Formula, Case, Theory, Mean Ni–O bond distance [Å], Mean Ni–N bond distance [Å], Minimum intermolecular H–H distance [Å], Minimum intermolecular C–H distance [Å], Minimum intermolecular C–C distance [Å]
solid Ni(thd)2(C7H18N2) (C7H18N2 has SMILES CN(C)CCCN(C)C), "ordered representation of a disordered molecular crystal, in space group P21/c, primitive cell containing 4 formula units", rev-vdW-DF2, 2.018, 2.212, 2.10, 2.83, 3.42